Calculated properties

SCAN+rVV10 predicts that SnCdO2 (space group Pmm2) (at 4 GPa) has a CBM effective mass of 0.30 m_0.